With a mean-field microkinetic model on RPBE//rev-vdW-DF2 (worse than guessing on published processes), we obtain for thermally activated ALD of Rh on rhodium (211) with a Rh(hexafluoroacetylacetonato)(CO)₂ half-cycle followed by the O₂ half-cycle (doses: 10 Pa for 2 s then 100 Pa for 10 s, with 5 s purges, hfac: hexafluoroacetylacetonate) (remark: this model missed its lab check; every site acts as a step edge in the model; the precursor already loosens a ligand as it lands; the model has no sink for the precursor's carbon, so any that stays limits growth; crowding rests on a rough rule; saturation is unsure, as dense layers rebuild the surface; etching; that may be false, as this functional puts deposition too far uphill; the outcome rests on a by-product's vapour pressure, which is very unsure; etching may be this functional's error) a net Rh growth per cycle at 400 °C of -1.9 atoms/nm².